Calculated properties

| compound | symmetry | method | result |
|---|---|---|---|
| Ba9 N2 Sn3 | P-3m1, #164 | r²SCAN | number of 2p electrons per nitrogen atom in filled states 4.7; barycentre of the filled part of the N 2p band referenced to the Fermi energy -2.30 eV |
| Ca3 Lu1 O12 Ti4 | Pm, #6 | r2SCAN+U | number of 2p electrons per oxygen atom in filled states 5.1; barycentre of the filled part of the O 2p band referenced to the Fermi energy -5.43 eV |
| La3Th2UN6 | C2/m | r²SCAN | number of 2p electrons per nitrogen atom in filled states 3.9; barycentre of the filled part of the N 2p band referenced to the Fermi energy -3.32 eV |
| CoAm2O4 | P-1 | r2SCAN+U | number of 3d electrons per cobalt atom in filled states 7.2; barycentre of the filled part of the Co 3d band referenced to the Fermi energy -3.68 eV; number of 6d electrons per americium atom in filled states 1.2; barycentre of the filled part of the Am 6d band referenced to the Fermi energy -4.51 eV; number of 5f electrons per americium atom in filled states 6.3; barycentre of the filled part of the Am 5f band referenced to the Fermi energy -0.94 eV |
| Ca6Bi2P | P21/c | r2SCAN+rVV10 | number of 6s electrons per bismuth atom in filled states 1.9; barycentre of the filled part of the Bi 6s band referenced to the Fermi energy -11.11 eV; number of 6p electrons per bismuth atom in filled states 4.9; barycentre of the filled part of the Bi 6p band referenced to the Fermi energy -2.56 eV; number of 3p electrons per phosphorus atom in filled states 5.0; barycentre of the filled part of the P 3p band referenced to the Fermi energy -2.76 eV |
| In1 Nb2 Ta2 | C2/m, #12 | r²SCAN | number of 5d electrons per tantalum atom in filled states 3.9; barycentre of the filled part of the Ta 5d band referenced to the Fermi energy -1.96 eV; number of 4d electrons per niobium atom in filled states 4.3; barycentre of the filled part of the Nb 4d band referenced to the Fermi energy -1.77 eV; number of 5s electrons per indium atom in filled states 1.0; barycentre of the filled part of the In 5s band referenced to the Fermi energy -6.52 eV |
| Sc6GeAs2Te3 | C2/m | r²SCAN | number of 5p electrons per tellurium atom in filled states 4.7; barycentre of the filled part of the Te 5p band referenced to the Fermi energy -3.97 eV |
| C4H16B2N2 | P-1 | r2SCAN+rVV10 | number of 2p electrons per carbon atom in filled states 3.2; occupied C 2p band center relative to the valence band maximum -4.62 eV; number of 1s electrons per hydrogen atom in filled states 0.8; occupied H 1s band center relative to the valence band maximum -4.04 eV; number of 2p electrons per boron atom in filled states 2.1; occupied B 2p band center relative to the valence band maximum -2.40 eV |
| Mg1 Mo1 N4 Sr2 | Pmmn, #59 | r²SCAN | number of 4d electrons per molybdenum atom in filled states 3.9; occupied Mo 4d band center relative to the valence band maximum -3.50 eV; number of 2p electrons per nitrogen atom in filled states 4.4; occupied N 2p band center relative to the valence band maximum -1.96 eV |
| Au1 O6 Rh1 Te1 | P-31c, #163 | r²SCAN | number of 5d electrons per gold atom in filled states 9.0; occupied Au 5d band center relative to the valence band maximum -3.62 eV; number of 4d electrons per rhodium atom in filled states 7.1; occupied Rh 4d band center relative to the valence band maximum -2.85 eV; number of 5s electrons per tellurium atom in filled states 0.8; occupied Te 5s band center relative to the valence band maximum -10.45 eV |
| Ni1 P1 Sn1 | P21/c, #14 | r²SCAN | number of 3d electrons per nickel atom in filled states 8.8; barycentre of the filled part of the Ni 3d band referenced to the Fermi energy -2.76 eV; number of 5s electrons per tin atom in filled states 1.5; barycentre of the filled part of the Sn 5s band referenced to the Fermi energy -7.10 eV; number of 5p electrons per tin atom in filled states 2.4; barycentre of the filled part of the Sn 5p band referenced to the Fermi energy -3.76 eV |
| Ba5AgIn4 | P4/mmm | r²SCAN | number of 5p electrons per barium atom in filled states 6.0; barycentre of the filled part of the Ba 5p band referenced to the Fermi energy -14.12 eV; number of 4d electrons per silver atom in filled states 9.9; barycentre of the filled part of the Ag 4d band referenced to the Fermi energy -4.70 eV; number of 5s electrons per indium atom in filled states 1.7; barycentre of the filled part of the In 5s band referenced to the Fermi energy -5.01 eV |